DFT results

HSE06 ΔSCF on r2SCAN geometries gives the O-Sb pair (O_i–Sb_Si) in zinc blende Si0.5Ge0.5 (an ordered alloy, charge -1, atom: Ge with 3 Si at 2.37 to 2.39 Å, 1 Sb at 2.63 Å and 1 O at 2.93 Å, 2.6 Å from the defect) (remark: such values missed their lab check; one k-point can split like atoms by about 0.3 eV) a binding-energy shift of the Ge 2p photoemission peak from its position in the defect-free material of -0.20 eV.